Crystal & Case & Theory & Remark & a$_{iso}$(⁹¹Zr) [MHz] \\
\hline
monoclinic zirconium oxide & La-N pair (La$_{\mathrm{Zr}}$–N$_{\mathrm{O}}$), charge +1, spin 1/2, on the O site with 3 Zr at a mean 2.09 Å, about C1 symmetry, nucleus: Zr with 6 O at 2.06 to 2.29 Å and 1 N at 2.31 Å, 2.31 Å from the atom with the most spin & HSE06 & the isotropic part is numerically unsure by about 3 MHz; the isotropic part lacks core polarization & 9.85 \\